DFT results

[r²SCAN] Sc3Mn3Al7Si5 (P63/mmc): crystal density = 3.95 g/cc, formation energy ΔE_cp relative to the most competing phases = 9 meV per atom, E_coh per atom = 4.37 eV per atom, density of states at the Fermi energy = 0.14 per eV per atom
[r²SCAN+U+rVV10] FeAs2O4 (P42/mbc), (110) surface: valence band maximum below the vacuum level = 5.82 eV
[r²SCAN+U] Zn15Ni13Co2O30(OH)2 (Cm): magnetic moment = 0.03 μ_B/atom
[RPBE] Ga38As33 (10-10) (P31m) (remark: on the Ga6As5 side of (10−10), next to As and Ga): dissociative chemisorption energy of H2 with fragments on neighbouring sites at the RPBE level = -0.31 eV
[r²SCAN] Zr2BC (R-3m): mean atomic volume = 13.9 Å³ per atom
[GGA-PBEsol] Cd2ZnBeTe4 (Pc), (010) surface: E_surf = 0.28 J m⁻²
[r²SCAN] NbGeSb (P4/nmm): ΔE_f = -0.37 eV per atom
[r²SCAN] TlIn2AlS4 (C2/c): bulk modulus = 24 GPa